## post-perovskite CaRhO$_3$
r²SCAN+DMFT at 600 K results
change in resistivity ρ on lowering the assumed scattering rate from Γ to Γ/10: 48 %